Calculations on bcc elemental iron (uniaxially strained by -2.4% along [001]) with PBEsol yield a density of 8.647 g/cm³, a mean distance to the nearest neighbour of 2.407 Å, a shortest distance from Fe to its first shell of neighbours of 2.407 Å, a longest distance from Fe to its first shell of neighbours of 2.407 Å and a mean transverse strain of 0.830 %. Experiment gives unstrained Fe (bcc, Im-3m) a density of 7.8 g/cm³.